Simulation summary

vdW-DF-cx predicts that the (10-10) surface of TiRhP (space group P-62m) (16.2 Å film) has a work function of 3.5 eV.
HSE06 gives the (11-20) surface of ordered In0.25Ga0.75P0.75As0.25 (space group R3m) (d_slab = 5.9 Å) a surface energy of 0.7 J/m2.
r2SCAN predicts that a Co_W center in WAs2 (space group C2/m) (on 1 of 12 sublattice sites) has a near-Fermi-level density of states (DOS, window half-width ≈ 0.4 eV) of 0.373 states/eV per atom.
HSE06 gives the (110) surface of Co2Si (space group Pnma) (7.3 Å film) a work function of 4.5 eV.
PBEsol gives La2Pd4InGe3 (space group P-4m2) a near-Fermi-level density of states (DOS, window half-width ≈ 0.4 eV) of 0.592 states/eV per atom.
PET-MAD-S 1.6 (machine-learned potential) predicts that Sc2Ag2CrW3O16 (space group P-4m2) (remark: doubtful: the cell and its end members may not have kept one structure) has an E_mix (ref. ScAgCr2O8 and ScAgW2O8, both I-4m2) of -15.13 meV per atom.
PBEsol gives a Cr_Zr center in cubic BaZrO3 (on 1 of 8 sublattice sites) a substitution energy E_sub of 5.4 eV.
r2SCAN gives a Gd_Ba center in Ruddlesden-Popper Ba2ZrO4 (space group I4/mmm) (on 1 of 10 sublattice sites) a calculated max. energy gap near E_F of 3.688 eV and a calculated highest occupied to lowest unoccupied eigenvalue gap of 0.000 eV.
HSE06 gives a Si_P center (10-fold site) in ordered Cs1.5Rb0.5CuP (space group Pm) (on 1 of 8 sublattice sites) a calculated max. energy gap near E_F of 0.912 eV, a calculated highest occupied to lowest unoccupied eigenvalue gap of 0.912 eV, a total spin moment per cell of 1 μ_B and a maximum spin magnetic moment on a single atom of 0.207 μ_B.
r2SCAN gives Fe2Pd3Ni7 (space group Cmmm) a near-Fermi-level density of states (DOS, window half-width ≈ 0.4 eV) of 0.811 states/eV per atom, a spin polarization near E_F of -65.70 %, a maximum spin magnetic moment on a single atom of 3.360 μ_B and an E_mix (ref. Fe5Ni7 and Pd5Ni7, both Cmmm) of -54.32 meV per atom.
r2SCAN gives a B_C center in KCN6O2 (space group P-1) (on 1 of 4 sublattice sites) a total spin moment per cell of 1 μ_B and a maximum spin magnetic moment on a single atom of 0.147 μ_B.
v2-sregTM gives the (001) surface of La3Au2Si4 (space group C2/m) (d_slab = 8.3 Å) a near-Fermi-level density of states (DOS, window half-width ≈ 0.2 eV) of 0.668 states/eV per atom.